Calculated properties

| crystal | case | method | remark | result |
|---|---|---|---|---|
| amorphous oxide with a metal composition of In:Ga:Zn = 1:1:2 | O atom (bonded to 1 Ga and 2 Zn; 3.97 Å from the defect) at interstitial H (charge -1; as a hydroxyl; nearest metals Zn at 2.4 Å, Zn at 2.5 Å, Zn at 2.5 Å, Ga at 2.5 Å and Zn at 2.9 Å) | DFT (r2SCAN) | such values missed their lab check; a learned potential made the glass; it may ionize in a larger cell; metals trap two of the electrons, and in HSE06 such forms are almost never as stable as charge +1; the sign means little, as η is near 1 | ¹⁷O QCC (C_Q) 3.34 MHz; ηQ 0.90 |
| clean AlSb(110) | reaction Si2H6(g) → SiH3* + SiH3* (dissociative adsorption; SiH3 goes to the Sb atom and SiH3 to the Al atom) at two bonded surface atoms (bare Al and bare Sb), 1.61 nm² cell | r²SCAN+rVV10 | this method missed its lab check on barriers | Ea from the adsorbed state 1.43 eV; ΔE‡ measured from the infinitely separated reactants 0.76 eV; reverse barrier 1.62 eV; ΔE‡_overall, largest rise from any state to a subsequent one 1.43 eV |
| amorphous gallium zinc oxide with an atomic Ga:Zn ratio of 5:1 | Ga atom (bonded to 4 O; 3.82 Å from the defect) at interstitial H (charge -1; as a hydroxyl; nearest metals Ga at 2.3 Å, Ga at 2.5 Å, Ga at 2.6 Å, Zn at 2.7 Å and Ga at 2.9 Å) | HSE06 on r²SCAN geometries | such values missed their lab check; a learned potential made the glass; metals trap two of the electrons | ⁷¹Ga quadrupolar coupling constant C_Q -11.8 MHz |
| alpha-Al2O3 | complex of a lanthanum substitutional on aluminum and a hafnium substitutional on aluminum, charge 0, spin 1/2, about C3 symmetry, nucleus: O with 2 Al at 1.83 to 1.84 Å, 1 Hf at 2.11 Å and 1 La at 2.48 Å, 2.11 Å from the atom with the most spin, mean of 3 alike | hybrid DFT (HSE06) | - | principal component of A(¹⁷O) with the smallest absolute value 1.54 MHz; oxygen-17 hyperfine interaction tensor eigenvalue with the middle absolute value 1.92 MHz; ¹⁷O HFC principal value Aii (greatest in magnitude) -9.14 MHz; core spin-polarisation contribution to A_iso(¹⁷O) 1.66 MHz |
| adsorbate-free Co(0001) surface | ordered monolayer of the phosphonic acid C7H9O3P (R-PO(OH)2 → RPO3H* + ½ H2, R = benzyl), molecules packed at 3.81 per nm², 2 to a cell | r²SCAN+rVV10 on rev-vdW-DF2 geometries | not checked against measurements | energy of reaction per attached molecule starting from the unfunctionalised substrate and the gas (negative if downhill) -2.28 eV; bare-surface work function Φ0 5.12 eV |
| reaction Ru(chd)(CO)3* → Ru(CO)3* + chd* on Ru(10-15) precovered with 5.9 NH per nm² | 1.69 nm² cell, chd: 1,3-cyclohexadiene | harmonic transition-state theory on r²SCAN+rVV10//rev-vdW-DF2 | the same calculation in rev-vdW-DF2 missed its lab check on clean surfaces' barriers; the layer rearranges into a higher form than its reference, and a lower one may exist; an adsorbed state may be short-lived; the search may have missed a lower arrangement of the layer; DFT didn't follow the whole path; may be too fast, as any rise to the separated fragments isn't counted | lg(k_fwd/s⁻¹) at 200 °C -1.2; lg(k_fwd/s⁻¹) at 300 °C 1.3; lg(k_fwd/s⁻¹) at 400 °C 3.0 |
| the reaction SiH3N(CH3)2* → SiH2N(CH3)2* + H* on Si-terminated CoSi2(111) precovered with 2.7 Me-amd per nm² | 1.49 nm² cell, Me-amd: N,N'-dimethylacetamidinate | harmonic transition-state theory on r²SCAN+rVV10//rev-vdW-DF2 | the same calculation in rev-vdW-DF2 missed its lab check on clean surfaces' barriers; the layer has a lower arrangement that the search missed; may be too fast, as any rise to the separated fragments isn't counted | log10 of the reactive uptake coefficient at 300 °C, excluding site blocking by the layer -6.6 |
| amorphous Y2Si2O7 network | one Ne atom, energetically preferred site in one glass model, centered 2.5 Å from the nearest atom of the unperturbed network, closest approach Ne–O at 2.59 Å | r²SCAN on r²SCAN+rVV10 geometries | not checked against measurements; a learned potential made the glass | incorporation energy E_inc (free-gas reference, negative means bound) 0.13 eV |